DFT results

| Formula | Symmetry | Case | Theory | Result | lab value |
|---|---|---|---|---|---|
| Cs2Sn2Se3 | I2_13 | - | hybrid DFT (HSE06) | calculated energy gap 1.4 eV | - |
| GaN containing carbon as an impurity | - | - | VASP (HSE06 on PBE+U geometries) | defect level above the VBM 0.9577 eV; log₁₀ of the hole capture coefficient C_p -6.83 cm³/s; deep-level transient spectroscopy (DLTS) peak temperature 433 K; rate coefficient for radiative electron capture 0.457 10⁻¹³ cm³/s | - |
| BiSb3Se6 | Pmn21 | - | r2SCAN+rVV10 | ρ 6.24 g/cm^3; decomposition energy ΔE_d (compound minus competing phases) 5 meV atom⁻¹; E_coh 3.04 eV/atom | - |
| Mg2CuIn | P4/mmm | - | DFT (r2SCAN) | magnetization M 0.0 Bohr magnetons per atom | - |
| Mo2N | I4_1/amd | (1 0 1) surface | r2SCAN+rVV10 | E_vac − E_F 4.0 eV | Mo2N (phase not stated): work function 5.33 eV |
| CN\|Ge1Si1Ge2Si1\|CN at −3% strain with 8.3×10¹² electrons per cm² | - | - | DFT (r2SCAN) | ΔE_g (Stark) -62 meV; gate voltage V_g -2.85 V; SiO₂-equivalent thickness of the total gate capacitance 1.82 nm | - |
| ZnGaAlSe4 | I-4 | (100) surface | band alignment in G0W0 (on r2SCAN's bands) | G₀W₀ ionization energy (IE) of the lowest-energy facet 7.88 eV | - |
| RaCuN | Cmcm | (1 1 0) surface | r2SCAN+rVV10 | E_vac − E_F 1.7 eV | - |
| ThPd2Si2 | I4/mmm | - | DFT (r2SCAN) | ρ 9.32 g/cm^3; decomposition energy ΔE_d (compound minus competing phases) -78 meV atom⁻¹; E_coh 5.66 eV/atom; electronic DOS g(E_F) 0.42 per eV per atom | - |
| Pb2LaF7 | I4/mmm | - | hybrid DFT (HSE06) | calculated direct gap E_g^dir 6.11 eV | - |
| SiO2: α-quartz with 1 O and 3 H added, and 1 Si removed, structure 9367d2 | - | - | DFT (r2SCAN) | total energy change from the initial state -11.82 eV | - |
| CuAlSiSe4 | I-4 | - | r2SCAN+rVV10 | ρ 4.64 g/cm^3; decomposition energy ΔE_d (compound minus competing phases) 22 meV atom⁻¹; E_coh 3.97 eV/atom | CuAlSiSe4 (tetragonal): density 4.23 g/cm³ |